{"compound": "alpha-quartz silica", "system": "(C(O) + S(O)) complex", "method": "HSE06", "remark": "the host may rearrange around C_O–S_O(+2)", "pairing energy ((C(O)-S(O)) (q = +2) formed from C(O) (q = +2) + S(O) (q = 0), positive if bound) [eV]": 2.12}
{"compound": "silicon", "system": "(Al(Si) + Ga(Si)) complex", "method": "r²SCAN", "lowest total energy found for defects 3.85 Å apart minus that of the nearest pair in the -2 charge state [eV]": -0.32, "lowest total energy found for defects 4.52 Å apart minus that of the nearest pair in the -2 charge state [eV]": -0.40, "lowest total energy found for defects 5.45 Å apart minus that of the nearest pair in the -2 charge state [eV]": -0.43}
{"compound": "Ag3Ga2AlSe6", "space_group": "I-4, #82", "system": "point defect V(Al) (q = 0), Al-rich growth conditions", "method": "r²SCAN", "formation energy [eV]": 4.71}
{"compound": "double perovskite calcium orthotellurate(0 1 0) surface", "system": "outermost layer O, subsurface O and CaO", "method": "r²SCAN", "occupied surface-state level above the bulk VBM [eV]": 1.18, "unoccupied surface-state position below the conduction band edge [eV]": 1.26, "half the trace of the surface stress tensor (tensile positive) [N/m]": 0.2}
{"compound": "YVOSe2(2 0 -1) surface", "space_group": "C2/m, #12", "system": "outermost layer half a layer of V, subsurface Se", "method": "r²SCAN", "half the trace of the surface stress tensor (tensile positive) [N/m]": -0.2}
{"compound": "Na2LiAlF6", "space_group": "P21/c", "system": "(10-1) surface, ending in F over F, from the bulk band edges", "method": "HSE06", "IP [eV]": 10.46}
{"compound": "zircon-type lutetium orthovanadate(1 0 1) surface", "system": "outermost layer Lu, subsurface 2 O", "method": "r²SCAN", "occupied surface-state level above the bulk VBM [eV]": 0.24, "half the trace of the surface stress tensor (tensile positive) [N/m]": -0.1}
{"compound": "2H-WTe2", "space_group": "P63/mmc", "system": "I on Te's site, in the growth that favours it most", "method": "r2SCAN+rVV10 with HSE06 band edges", "remark": "further charges may be stable", "defect formation energy at mid-gap [eV]": 2.01}
{"compound": "MnNbS5(1 0 1) surface", "space_group": "P21/m, #11", "system": "outermost layer S, subsurface S, S and S", "method": "r2SCAN+rVV10", "Mn magnetic moment (topmost sites, within atomic spheres) [μB]": 3.23}
{"compound": "TlGeS2", "space_group": "Pnma, #62", "system": "point defect N(S), Wyckoff 8d, x = 0.16, y = 0.5, z = 0.65, optimal growth conditions for forming this defect", "method": "r2SCAN+rVV10 with HSE06 band edges", "defect formation energy at mid-gap [eV]": 1.97}
{"compound": "Mg2ZnSe2S", "space_group": "Cmc21, #36", "system": "point defect Li(Mg)", "method": "r2SCAN with HSE06 band edges", "remark": "further charges may be stable", "luminescence band width at room temperature for capture of an electron by the defect with charge 0 [eV]": 0.45}
{"compound": "BaSr2O3", "space_group": "P-3m1, #164", "system": "point defect Gd(Sr)", "method": "HSE06", "remark": "further charges may be stable; 4f levels left out", "(+/0) level relative to the valence band maximum [eV]": 4.14, "(+/0) level's depth below the conduction band minimum [eV]": 0.01}
{"compound": "ScSb3Te6", "space_group": "R-3m, #166", "system": "point defect V(Sc)", "method": "HSE06", "remark": "further charges may be stable", "(+/3-) level relative to the valence band maximum [eV]": 0.32, "(+/3-) level's depth below the conduction band minimum [eV]": 0.70}
{"compound": "Sb3Se4", "space_group": "R-3m", "system": "(01-12) surface, ending in Se over Se and Sb", "method": "r2SCAN+rVV10", "surface energy σ [J m-2]": 0.29}
{"compound": "BaCa(O2)2", "space_group": "P-1", "system": "(001) surface, ending in O over Ba, from the bulk band edges", "method": "r²SCAN", "electron affinity (EA) [eV]": 1.54}
{"compound": "wurtzite AlN", "space_group": "P63mc", "system": "Y on Al's site next to a vacancy of N", "method": "HSE06", "(3+/2+) level relative to the valence band maximum [eV]": 0.83, "(3+/2+) level's depth below the conduction band minimum [eV]": 4.77, "(2+/+) level relative to the valence band maximum [eV]": 1.24, "(2+/+) level's depth below the conduction band minimum [eV]": 4.36, "(+/0) level relative to the valence band maximum [eV]": 3.76, "(+/0) level's depth below the conduction band minimum [eV]": 1.84}